DFT results

formula	system	functional	remark	shift of the vacuum level from the unmodified surface (against the potential deep in the slab) [eV]
monolayer H-terminated Ge(110) (one H per top Ge atom) after uptake of a further 4.4 H atoms per nm²	in-plane supercell area: 1.36 nm2	rev-vdW-DF2//r²SCAN+rVV10	a rebuilt layer, which a real surface needn't reach; r2SCAN+rVV10 missed its lab check on level shifts	0.03
initially clean β-Si3N4(10-10) surface after adsorption of 1.5 HBr molecules per nm²	in-plane supercell area: 1.32 nm2	r²SCAN+rVV10	a rebuilt layer, which a real surface needn't reach	-0.45
Br/Si(111), coverage 2.6 Br nm⁻², adsorbed on the clean 2×2 adatom/rest-atom reconstruction	in-plane supercell area: 1.53 nm2	rev-vdW-DF2//r²SCAN+rVV10	r2SCAN+rVV10 missed its lab check on level shifts	0.30
surface-hydroxylated hexagonal La2O3(0001) with a rearranged, OH-bearing structure, after adsorption of 5.0 × 10¹⁴ HCl molecules/cm²	in-plane supercell area: 1.20 nm2	r²SCAN+rVV10	a rebuilt layer, which a real surface needn't reach	0.92
F-covered α-quartz SiO2(0001) (9.7 F nm⁻²) with 1.4 HF nm⁻² adsorbed	in-plane supercell area: 1.44 nm2	r²SCAN+rVV10	a rebuilt layer, which a real surface needn't reach	-0.19
surface formed by adsorbing HBr on bare GaN(10-10) at an areal density of 3.0 nm⁻²	in-plane supercell area: 0.99 nm2	HSE06//r²SCAN+rVV10	-	1.11
HF-treated Al2O3(1-102) (alpha phase, bare before treatment, 1.6 molecules adsorbed per nm²)	in-plane supercell area: 1.22 nm2	r²SCAN+rVV10	-	0.58
initially bare tetragonal SrTiO3(001), SrO-ended, after replacing 5.0 O per nm² by 2 F each	1.21 nm² cell	HSE06//r²SCAN+rVV10	a rebuilt layer, which a real surface needn't reach	2.09
surface obtained by adsorbing 7.8 HCl per nm² on the bare (101) face of anatase TiO2	in-plane supercell area: 1.16 nm2	HSE06//r²SCAN+rVV10	a rebuilt layer, which a real surface needn't reach	1.05
14.9 S/nm² adsorbed on the initially bare 4H-SiC (11-20) surface	in-plane supercell area: 1.07 nm2	rev-vdW-DF2//r²SCAN+rVV10	a rebuilt layer, which a real surface needn't reach; r2SCAN+rVV10 missed its lab check on level shifts	0.27
diamond(111), with one H on each top C atom, after adsorbing 1.1 HF per nm²	in-plane supercell area: 0.88 nm2	rev-vdW-DF2//r²SCAN+rVV10	a rebuilt layer, which a real surface needn't reach; r2SCAN+rVV10 missed its lab check on level shifts; this coverage is unstable against its neighbours, or a lower structure was missed	0.39
amorphous HfO2 with 7.5 HCl nm⁻² adsorbed on the clean surface	in-plane supercell area: 1.20 nm2	rev-vdW-DF2//r²SCAN+rVV10	a rebuilt layer, which a real surface needn't reach; one patch of a glass that a learned potential made	1.11
(100) surface of Si0.5Ge0.5, reconstructed p(2×2) with buckled dimers and initially bare, after adsorbing 6.5 Cl per square nanometre	in-plane supercell area: 1.23 nm2	HSE06//r²SCAN+rVV10	one random arrangement of the alloy; r2SCAN+rVV10 missed its lab check on level shifts	1.17
clean InP(110) surface after uptake of 12.2 Br atoms/nm²	in-plane supercell area: 1.47 nm2	rev-vdW-DF2//r²SCAN+rVV10	a rebuilt layer, which a real surface needn't reach; r2SCAN+rVV10 missed its lab check on level shifts	0.99
hydroxylated rutile SnO2(110) with 4.7 terminal and 4.7 bridging OH per nm², after replacement of 9.3 OH per nm² by Br	in-plane supercell area: 1.29 nm2	HSE06//r²SCAN+rVV10	its electronic state is in doubt; sensitive to the slab's thickness	0.31